DFT results

| crystal | symmetry | system | functional | electron affinity [eV] |
|---|---|---|---|---|
| InTe | R3m | sheet, 2L | HSE06@PBE | 3.82 |